DFT results

- Nd$_2$Tb$_4$O$_8$(O$_2$) [C2/m]: r2SCAN volume 14.1 Å³/atom
- FeIr [P4/nmm]: r2SCAN bulk modulus K 244 GPa
- Sr$_2$Sc$_2$O$_5$ [Pnma]: r2SCAN enthalpy of formation -3.44 eV per atom
- Pb8O7S [Pm]: r2SCAN+rVV10 enthalpy of formation -1.14 eV per atom
- PtSiSb$_2$ [Pmn2$_1$]: r2SCAN+rVV10 magnetic moment 0.00 μB per atom
- MnCu4Sn [F-43m]: the RPA on formation and cohesion (on r2SCAN's orbitals) E$_{coh}$ (RPA) 3.23 eV per atom
- Cs$_4$CuGaTe$_4$ [I222]: r2SCAN+rVV10 volume 41.5 Å³/atom
- Ni$_2$InSb$_3$ [Imm2]: r2SCAN+rVV10 density ρ 7.33 g/cm3, formation energy with respect to competing phases 63 meV per atom, cohesion energy 3.66 eV per atom, density of states at the Fermi energy 0.44 per eV per atom